{"formula": "orthorhombic Ir3Co4", "sg": "#71", "xc": "BEEF-vdW", "total magnetic moment per atom [Bohr magnetons per atom]": 0.78}
{"formula": "tetragonal CrMoN2", "sg": "#123", "case": "at 6 GPa", "xc": "r²SCAN", "remark": "doubtful", "density of states within about 0.2 eV of the Fermi energy [states/eV per atom]": 0.477, "mean Fermi speed [10⁵ m/s]": 4.610, "spin polarization ratio near the Fermi energy [%]": -14.96, "highest spin moment of any atom [μ_B]": 2.648}